## Sr₂CuMnO₃S (space group P4/nmm, #129)
r2SCAN results
elastic constant (C11): 185 GPa
elastic constant (C12): 76.8 GPa
elastic constant (C13): 67.4 GPa
elastic constant (C33): 133 GPa
elastic constant (C44): 57.5 GPa
elastic constant (C66): 73.4 GPa